First-principles data

ordered Ga₀.₈Al₀.₂P₀.₂As₀.₈ (space group Cm), +2.25% biaxial strain parallel to (001) by HSE06@PBE => calculated min. direct gap 1.385 eV
B3N2As (space group C2/m) by LDA => ΔHf -0.78 eV atom⁻¹
ordered SrZr₀.₅Ti₀.₅O₃ (space group Fm3̄m), uniaxial strain ε = -3% along [001] by MACE-MPA-0 (machine-learned potential) => V/N 13.3 A^3/atom
Fe₃CoMnNi (space group P4mm), lattice fixed to that of Fe₃CoPdNi by PBEsol => mean nearest-neighbour distance 2.480 angstrom, avg. NN distance at the Mn site (12 neighbors) 2.574 angstrom
FeOF (space group P4₂/m) by r²SCAN => magnetic moment 0.00 μB/atom
marcasite FeTe₂ by r²SCAN => Debye characteristic temperature from elastic data 372.1 K
YInAl2O6 (space group Cm) by MACE-MPA-0+D3(BJ) (machine-learned potential) (remark: without LO-TO splitting) => top zone-centre optical mode 776 cm-1
breithauptite (NiSb) (space group P6₃/mmc) by PBEsol => average DOS within approximately ±0.2 eV of the Fermi level 0.504 states/eV per atom, mean magnitude of the group velocity on the Fermi surface 6.154 10⁵ m/s, melting point 1337 K [expt.: melting point 1160 °C (NiAs type)]
Ni3Sb2PCl (space group C2), -3% uniaxial strain along [001], other dimensions held by rev-vdW-DF2 => average DOS within approximately ±0.4 eV of the Fermi level 0.508 states/eV per atom
Ti₂NbN₃ (space group C2/m) by r²SCAN => average DOS within approximately ±0.4 eV of the Fermi level 0.426 states/eV per atom, ΔE relative to the C2/m ordered structure (50% unlike pairs) -6.197 meV/atom
ScTaO₄ (space group Cmc2₁) by SevenNet-0 (machine-learned potential) (remark: without LO-TO splitting) => top zone-centre optical mode 925 cm-1
Ge₂V₂Te₅ (space group P3̄m1) by PET-OMat-S (machine-learned potential) => wavenumber of the lowest-lying optical phonon at the Brillouin zone centre (negative if imaginary) -49.09 cm-1
ordered Mg₀.₅Zn₀.₅Sc₂O₄ (space group F4̄3m) by PW91 => ΔHf -3.25 eV atom⁻¹
PtCuAl₂ (space group P2/m), biaxially strained by +3% in the (001) plane, cell otherwise fixed by MACE-MPA-0 (machine-learned potential) => total energy per atom referenced to zero strain 24.58 meV/atom, average in-plane stress (tensile positive) 8.304 GPa
Ti2NbVO8 (space group Cmm2), +1.2% uniaxial strain along [010] by MACE-MPA-0 (machine-learned potential) => total energy per atom referenced to zero strain 1.202 meV/atom, uniaxial normal stress (compression negative) 2.807 GPa
Au3CuSn4 (space group P2/m) by r²SCAN => V/N 22.0 A^3/atom